## NiRhGe in Pnma, No. 62
r2SCAN+rVV10, from the optical spectrum results
plasma frequency ωp of the free electrons: 2.74 eV

## ScZr4N4 in I4/m, No. 87
r2SCAN, from the Fermi surface results
average plasma frequency: 3.99 eV

## BiO(PO4) in P212121, No. 19, temperature: 300, mass of: Bi, mass: 121.8
Boltzmann equation in r2SCAN, with Bi's mass set to 121.8 results
r2SCAN Boltzmann-transport lattice thermal conductivity κ_lat at 300 K, averaged over x, y and z, with the mass of one element artificially changed: 3.87 W/m·K
largest eigenvalue of κ_lat (r2SCAN, phonon BTE, T = 300 K, one element's mass altered): 5.01 W/m·K
lattice thermal conductivity along the least conductive direction at 300 K (BTE, r2SCAN, one element's atomic mass modified): 2.92 W/m·K
lattice thermal conductivity anisotropy κ_max/κ_min at 300 K with one element's mass changed (BTE, r2SCAN): 1.72
isotopically pure average lattice thermal conductivity at 300 K (r2SCAN, BTE, one element's mass changed): 3.89 W/m·K
average phonon linewidth-to-frequency ratio at 300 K from the r2SCAN Boltzmann transport equation with the mass of one element modified: 1.70 %

## ScAlO3 in P63cm, No. 185
HSE06 results
calculated bandgap energy: 6.3 eV